r2SCAN+SOC predicts that TiIrAl4 [Cmmm] has a DOS within ~0.2 eV of EF of 0.613 states/eV per atom.
EAM (force field) predicts that hcp Au [P63/mmc] (-0.5% uniaxial strain along [11-20]) has a lowest optical-branch frequency at the BZ center (negative for an imaginary mode) of 49.33 cm⁻¹.
LDA gives tetragonal B3N2P [No. 119] (remark: without LO-TO splitting) an ω_max(Γ) of 1056 cm⁻¹.
rVV10 gives monoclinic VNbMgO2F8 [No. 8] (uniaxially strained by +1.2% along [100]) a volume per atom of 15 Å³ per atom.
HSE06 gives cubic GaNiTa [No. 216] ((001) plane strained biaxially by +2%, remaining dimensions unchanged) a theoretical direct band gap of 0.371 eV, an elastic strain energy of 15.61 meV/atom and a mean in-plane normal stress in the tension-positive convention of 7.741 GPa.
B3LYP predicts that rhombohedral perovskite AlLaO3 (biaxial ε∥ = +1.6%, (10-10) plane) has a theoretical electronic band gap of 5.7 eV. In the lab, unstrained AlLaO3 (perovskite, R-3c) shows a band gap of 5.6 eV.
LDA predicts that FeSi2 [P4/mmm] (+2% uniaxial strain along [001], other dimensions held) (remark: without LO-TO splitting) has an ω_max(Γ) of 521 cm⁻¹.
r2SCAN+D3(BJ)-ATM gives monoclinic NbTa2LiO8 [No. 8] (remark: doubtful) a conduction-band effective mass of 2.88 m0.
DD-r2SCANH gives orthorhombic Al4GaSb5 [No. 44] a theoretical electronic band gap of 1.7 eV. In the lab, Al0.8Ga0.2Sb (alloy, F-43m) shows a band gap of 1.49 eV (300 K, cast ingot, p-type 8.6e17 to 2.8e18 cm-3, optical).
PBEsol predicts that monoclinic Fe9Ge [No. 12] has a polycrystalline longitudinal sound velocity of 5.987 km s⁻¹, a polycrystalline transverse sound velocity of 3.248 km s⁻¹ and a θD from elastic constants of 483.8 K.
r2SCAN+D3(BJ) gives ZrS2 [R-3m] (-1.5% biaxial strain in the (0001) plane) a volume per atom of 23 Å³ per atom.
HISS predicts that tetragonal AlMgSr [No. 129] has a DOS within ~0.2 eV of EF of 0.614 states/eV per atom.
r²SCAN predicts that cubic AlAgPdHf [No. 216] has a volume per atom of 17 Å³ per atom.
r²SCAN gives NaCu2PSe4 [I-42m] a conduction-band effective mass of 0.19 m0.
r2SCAN+D3(BJ)-ATM gives monoclinic Hg2Zn3MgO6 [No. 6] a volume per atom of 12 Å³ per atom.
PBEsol gives Ni6In5Sn [R32] (+2.25% shear strain between [0001] and [1-100]) a DOS within ~0.4 eV of EF of 0.542 states/eV per atom, an elastic strain energy of 1.352 meV/atom and a shear stress of 1.133 GPa.
mBEEF predicts that Ca2GeP2 [Cmc21] has a volume per atom of 23 Å³ per atom.
r²SCAN predicts that monoclinic Al6WMoTi4 [No. 12] (uniaxially strained by +0.8% along [010]) has a volume per atom of 16 Å³ per atom.
r²SCAN predicts that orthorhombic IrCr2 [No. 63] (strained +2.25% in shear between [100] and [010]) has a theoretical electronic band gap of 0.0 eV.
SevenNet-l3i5 (machine-learned potential) gives monoclinic Ba4SbAs3O14 [No. 12] a formation energy per atom of -1.8 eV/atom.
r²SCAN gives tetragonal MgPt2Sc3 [No. 123] a formation energy per atom of -0.9 eV/atom.
r²SCAN predicts that SrPtAs [P-6m2] has a product of resistivity and electron mean free path in the ab plane of 11.52 10⁻¹⁶ Ω m² and an out-of-plane (c-axis) ρλ product of 42.86 10⁻¹⁶ Ω m².
PBEsol predicts that monoclinic TaB3 [No. 12] has a lowest optical-branch frequency at the BZ center (negative for an imaginary mode) of 140.8 cm⁻¹, an electron-phonon mass enhancement parameter λ of 0.351 and an electronic mean free path ℓ at 300 K of 12.17 nm.
r²SCAN predicts that cubic ZrCa6Se8 [No. 225] (external pressure of 2 GPa) (remark: without LO-TO splitting) has an ω_max(Γ) of 274 cm⁻¹.